Computed values

Crystal, Case, Theory, Remark, Armchair lattice parameter aac [angstrom], a_zigzag [angstrom], Thickness between the outermost atomic planes [angstrom], Polar displacement of the metal atoms along the armchair direction [angstrom], 2D polarization (in-plane) [pC/m], Metal-ion effective charge averaged over its polar off-centering [e]
single layer of SnS-type SnS, "at +2% strain along the zigzag axis with the other axis held, relaxed from a polar start", r2SCAN+rVV10, not checked against measurements, 4.336, 4.044, 2.93, 0.439, 334, 4.2
SnS-type SnSe monolayer, "at +4% biaxial strain, relaxed from a polar start", DFT (r2SCAN), not checked against measurements, 4.793, 4.324, 2.86, 0.586, 362, 4.0